Computed values

Crystal; Space group; Case; Functional; Remark; Total magnetic moment per atom [μB per atom]
ScHf2Fe9; R-3m; -4.5% uniaxial strain along [0001], other dimensions held; DFT (r2SCAN); -; 1.44
V₂OH₂F₂; C2/c, No. 15; +2.4% shear deformation between [010] and [001]; r2SCAN+rVV10; -; 0.57
MnPdSeS₃; Cm, No. 8; -; hybrid DFT (HSE06); -; 0.50
Pt₃Ni intermetallic; P4/mmm, No. 123; +1.6% uniaxial deformation along [001]; DFT (PBEsol); -; 0.40
Sc4WMn5; P4/mmm; -; DFT (r2SCAN); doubtful; 1.38
CrPt5As; P4/mmm; -; WC; -; 0.46
ReWTe4; P-3m1; -; DFT-LDA; -; 0.00
VCo2Ge; Fm-3m; -; HSE12s; -; 1.16